crystal & symmetry & case & theory & remark & result \\
\hline
(benzene)(1,3-cyclohexadiene)ruthenium adsorbed on bare Cu2O(111) & - & adsorbed without dissociation, 0.81/nm² & r²SCAN+rVV10 & partly dissociated, with a bond stretched by over 18%; the surface is metastable, as it has a lower form & largest change in carbon-hydrogen bond length on adsorption 0.015 Å \\
alpha-Ga2O3 & R-3c & Fe on Ga's site, charge +2, 3 unpaired electrons, no free-carrier scattering, 1e20 defects/cm³, averaged over directions & HSE06 (partly with r²SCAN force constants) + T-matrix and Boltzmann transport & the same calculation in r2SCAN missed its lab check on dopants that give free carriers; the defect's scattering is probably a little low; leaves out scattering by the defect's spin or reorientation & LTC at 300 K with a 20 nm boundary MFP 5.24 W/mK; LTC at 300 K with a 100 nm boundary MFP 7.81 W/mK; LTC at 300 K with a 1000 nm boundary MFP 11.3 W/mK \\
quartz-type germanium dioxide & - & Ni-for-Ge substitution (NiGe), μ$_{i}$ = μ$_{i}$(pure element) for every species & rev-vdW-DF2 with HSE06 band edges & not checked against measurements & defect formation energy at mid-gap 4.85 eV; energetically most favorable charge state, Fermi level halfway between VBM and CBM 0.00 e \\
gaseous GaBr3(NCMe) & - & name: (acetonitrile)tribromogallium & binary-encounter-Bethe (BEB) theory on G0W0 levels//ωB97X-D3(BJ) & not checked against measurements & Maxwellian electron-impact ionization rate coefficient at T$_{e}$ = 2 eV 8.4e-16 m³/s; Maxwellian electron-impact ionization rate coefficient at T$_{e}$ = 3 eV 6.5e-15 m³/s; Maxwellian electron-impact ionization rate coefficient at T$_{e}$ = 5 eV 3.8e-14 m³/s; Maxwellian electron-impact ionization rate coefficient at T$_{e}$ = 10 eV 1.8e-13 m³/s \\
alpha-alumina & - & complex formed by a N-for-O substitution and a Zr-for-Al substitution (NO–ZrAl), charge +1, spin 1/2, about C1 symmetry, nucleus: Al with 5 O at 1.81 to 2.03 Å and 1 N at 1.93 Å, 1.93 Å from the atom with the most spin & DD-PBE0 on HSE06 geometries & the isotropic part lacks core polarization & ²⁷Al isotropic hyperfine coupling constant -23.7 MHz; ²⁷Al anisotropic hyperfine constant b (A∥ = a + 2b) 1.35 MHz \\
NH$_{2}$/H-terminated AlN(10$\bar{1}$0) (one NH$_{2}$ on each surface Al, one H on each surface N) & - & band of the Al-N stretch of NH2 bonded to Al (mixed with the motion of the slab's own bonds; 5 modes per cell) at the reacting site before the step N-H* + N-Hf(NH2)3* → (N)2Hf(NH2)2* + NH3 (earlier: HfCl4 binds at N-H and loses Cl as HCl, then NH3 replaces the grafted group's Cl with NH2, releasing HCl (three times)), cell area 0.9 nm² & r²SCAN+rVV10 & - & average bond length for the stretching mode 1.825 Å; Cartesian force constant of the bonded pair projected onto the bond axis 15.7 eV/Å²; participation of the named motion in the band 60 % \\
reaction Ru(cymene)(tmm)(g) + 14 HCHO(g) → Ru(s) + 7 C2H2(g) + 14 CO(g) + 17 H2(g) & - & cymene: p-cymene, tmm: trimethylenemethane & r²SCAN+rVV10//rev-vdW-DF2 & this method missed its lab check, putting depositions too far uphill & reaction energy without zero-point or thermal corrections 24.74 eV; Δ$_{r}$G at 200 °C, p$_{i}$ = 1 bar for every gas 6.04 eV; Δ$_{r}$G at 300 °C, p$_{i}$ = 1 bar for every gas 2.91 eV; Δ$_{r}$G at 400 °C, p$_{i}$ = 1 bar for every gas -0.26 eV \\
Si$_{40}$O$_{40}$N$_{18}$C$_{10}$H$_{14}$ model of amorphous SiOCN with 11 at.% hydrogen & - & reaction Si-C + HCl → Si-Cl + H-C of one molecule with one Si-C bond, cleavage product of one typical scissile bond (1.88 Å), from attack at Si bearing 2 O and 2 C, leaving-group C attached to 2 H and 2 Si at 106°, 107° and 120° to the original bond & r²SCAN+rVV10 & the glass is a bond-switching model & Bader charge on Si at the site of attack 3.02 e; net Bader charge on the departing C -0.74 e; Bader charge q of the Cl from the incoming molecule -0.74 e; atoms-in-molecules (AIM) net charge of the transferred hydrogen 0.04 e \\
fourth transition state in the aqueous cleavage of the Ta-O bond of TaO(OH)2-OTaO(OH)2 (a cluster model of Ta2O5) by HO2⁻ (keeping its O-O bond) & - & 3 further explicit waters, etchant at 1 mol/L, a path on which the metal first binds the new group; at this point: 2 H transfers & B3LYP-D4/C-PCM & - & Ta–O distance to the leaving group 2.107 Å; imaginary frequency magnitude 675 cm⁻¹ \\
diamond-cubic germanium & Fd$\bar{3}$m, cubic & complex formed by C at a substitutional site and N at a substitutional site (CGe–NGe), at the experimental lattice parameters, charge state -1, C_3v symmetry & RPBE & the cell may be too small & average C–Ge bond length (3 bonds of the defect C, 64-site supercell, single k-point) 1.944 Å; average N–Ge bond length (3 bonds of the defect N, 64-site supercell, single k-point) 1.946 Å \\
(111) surface of iridium with 25% of its fcc hollows occupied by oxygen in a 2×2 superstructure & - & Cl atom (in Cl2Ga; bonded to Ga, and to Ir of the surface) of reacted GaCl3 (split into Cl2Ga (on Ir) and Cl (on Ir)), surface concentration Γ = 0.98 nm⁻² & RPBE ΔSCF on r²SCAN+rVV10 geometries & its lab check passed, but had no case like this; other products may be lower & E$_{B}$(Cl 2p3/2) (E$_{F}$ = 0, calibrated to one experimental line) 198.14 eV \\
NF$_{3}$ adsorbed on Si$_{0.5}$Ge$_{0.5}$(100) with OH on the Si and H on the Ge of each dimer, on alternate sides of the row & - & adsorbed without dissociation, 0.82/nm² & r²SCAN+rVV10 & one random arrangement of the alloy; at best metastable, as a reacted form is lower in r2SCAN+rVV10 & sum of the net atomic Bader charges over the adsorbate -0.03 e; change in vacuum level on adsorption 0.01 eV \\
initially bare Si(111), with adatoms and rest atoms (2×2), after adsorbing 3.9 HBr per nm² & - & removal of one surface atom as SiBr2(g), 1.53 nm² cell & HSE06//r²SCAN+rVV10 & not checked against measurements; a rebuilt layer, which a real surface needn't reach; an upper bound & lowest removal energy found among the sites, with any ligands supplied by the surface 3.66 eV \\
amorphous In-Zn mixed oxide with a molar In-to-Zn ratio of 1:5 & - & Zn atom (with a share of the trapped electrons; neighbours O at 1.93, 2.00 and 2.05 Å; nearest metal Zn at 2.43 Å; 4.16 Å from the defect) at interstitial H (charge -1; as a hydroxyl; nearest metals Zn at 2.4 Å, Zn at 2.4 Å, Zn at 2.5 Å, Zn at 2.6 Å and Zn at 2.6 Å) & LAK on r²SCAN geometries & such values missed their lab check; a learned potential made the glass; it may ionize in a larger cell; metals trap two of the electrons, and in HSE06 such forms are almost never as stable as charge +1; includes a lasting rearrangement of the glass & ⁶⁷Zn quadrupole coupling constant (C_Q) -17.4 MHz; η$_{Q}$ 0.68 \\
silver at the coincidence-lattice interface of ruthenium (0001) with the titanium-terminated (111) face of TiN & - & Γ = 1/1.01 atoms/nm², 16:13 interface supercell, twisted by 13.9°, TiN lattice strained 0.3% and 0.3% & r2SCAN & not checked against measurements; an idealized interface, with no sites tried inside the TiN; the conductor would break within itself first & solute free-surface segregation energy, Ru fracture surface vs bulk Ru substitutional site (negative if favourable) -1.93 eV \\
magnesium aluminate spinel & Fd$\bar{3}$m, cubic & Ta-for-Mg substitution (TaMg) & DD-RSH-CAM & - & zero-phonon line energy E$_{ZPL}$ for capture of a hole by the defect with charge +2 5.01 eV; structural relaxation energy after a defect of charge +2 captures a hole 1.44 eV; average phonon energy ⟨ħω⟩ for hole trapping at a defect of charge +2 96 meV; lower bound on the electron–phonon coupling strength (Huang–Rhys S) for hole capture at defect charge +2 15.1; classical barrier height E$_{b}$ for nonradiative h⁺ capture at q = +2 2.20 eV; emission maximum assuming radiative hole capture by a center of charge +2 3.57 eV \\
isolated slab with 6 metal-atom layers built from bulk P21/c Hf$_{0.5}$Zr$_{0.5}$O$_{2}$ in the (001) orientation & - & Hf and Zr in alternate planes, 2×1 cell, bare, doped with 1 La for Hf and 1 F for O per 53 Å² cell, dopants in the outermost cation layer at the face with the lower vacuum level before doping & one-shot HSE06 on r²SCAN+rVV10 orbitals and geometries & not checked against measurements; the k-mesh can miss a band edge & ionisation potential at the surface with the higher vacuum level before doping 8.86 eV; IE on the side of the slab with the lower vacuum level before doping 7.46 eV; E$_{A}$ at the face with the higher vacuum level prior to doping 3.25 eV; EA on the side with the lower vacuum level before dopant incorporation 1.85 eV; theoretical energy band gap (counting any surface states) 5.6 eV \\
β-Si3N4(0001) with 6.0 NH2 and 6.0 NH per nm² & - & C atom (in a molecule with no bond to the surface; bonded to 3 H and O; one of 3 alike) of intact adsorbed SiPh(OMe)3, coverage 0.67 per nm² & HSE06 ΔSCF on r²SCAN+rVV10 geometries & not checked against measurements & ΔE$_{B}$(C 1s) relative to C bonded to 3 H and O in the free SiPh(OMe)3 molecule -0.85 eV \\
4H-SiC & P63mc & Be on Si's site next to Cl on C's site, on the hexagonal site of C and the quasi-cubic site of Si, net spin 1 μB at charge 0 and 0 μB at charge -1 & HISS & depends on the cell's size; such barriers missed their lab check, and real ones can be far lower & classical activation energy for electron capture at charge 0, from the CC diagram 0.00 eV; activation barrier for capture of an electron at charge 0, Marcus model 0.01 eV \\
gaseous Ru(C6H6)2 & - & name: bis(benzene)ruthenium & binary-encounter-Bethe (BEB) theory on G0W0 levels//ωB97X-D3(BJ) & not checked against measurements & total EI cross section (8 eV) 0.740 Å²; total EI cross section (10 eV) 2.68 Å²; total EI cross section (12 eV) 5.14 Å²; total EI cross section (15 eV) 9.74 Å²; total EI cross section (20 eV) 17.6 Å²; total EI cross section (30 eV) 28.6 Å² \\
reaction AlH3(N(CH3)3)* → AlH2(N(CH3)3)* + H* on Al-terminated Al3Ti(110) precovered with 15.0 F per nm² & - & surface cell area 1.4 nm² & rev-vdW-DF2 & this method missed its lab check on clean surfaces' barriers; the layer has a lower arrangement that the search missed; the barrier may be far too high, as the path may not begin at the reactant's lowest pose; the surface itself rearranges; counts from the reactant's rearranged layer; the top may be too high, as its layer is in a higher form than the reactant's; may include a further rebuilding of the surface; it binds differently on the clean surface & coverage-induced shift of the transition-state energy from its clean-surface value, both relative to the gas phase 1.56 eV \\
interstitial Sc in organosilicate glass (SiCOH) with a CH3/Si ratio of 2/3 & - & in the 0 charge state, mean over the most stable site of each cell & DD-PBE0 on r²SCAN geometries & not checked against measurements; the glass is a bond-switching model & solution energy relative to a free scandium atom -2.17 eV \\
amorphous In-Ga-Zn oxide (In:Ga:Zn = 2:1:3) & - & In atom (with a share of the trapped electrons; neighbours O at 2.16, 2.17 and 2.19 Å; nearest metal Zn at 2.62 Å; 4.66 Å from the defect) at interstitial H (charge -1; as a hydroxyl; nearest metals Zn at 2.1 Å, Zn at 2.3 Å, Zn at 2.4 Å, In at 2.5 Å and In at 2.7 Å) & HSE06 ΔSCF on r²SCAN geometries & not checked against measurements; a learned potential made the glass; the structure isn't a minimum in HSE06; metals trap two of the electrons, and in HSE06 such forms are almost never as stable as charge +1; includes a lasting rearrangement of the glass; without the cell's charged background, about 0.2 eV higher per unit of positive charge & In 3d XPS binding energy shift vs. the mean over In atoms in the defect-free film -0.22 eV \\
missing O atom near the interface of amorphous La$_{2}$O$_{3}$ with amorphous SiO$_{2}$ & - & z = 3.1 Å into a-La$_{2}$O$_{3}$ (z = 0 at interface 1), bonding neighbors: 4 La & HSE06 & one site in one model; a charge may be bound only by the small cell & total spin moment in charge state -1 1 μ_B; minimum lanthanum–lanthanum separation across the vacancy in the -1 charge state 3.81 Å; Hirshfeld spin moment of the La atom carrying the most spin, charge state -1 0.28 μ_B \\